Simulation summary

1. dissociation of adsorbed RuH(PF3) into adsorbed Ru(PF3) and H on Ru(0001): optB88-vdW//rev-vdW-DF2 (remark: the same calculation in rev-vdW-DF2 missed its lab check; a bond is so stretched that an adsorbate may be little more than its pieces; a ligand is bound by another atom than usual) Ea from the adsorbed reactant 0.19 eV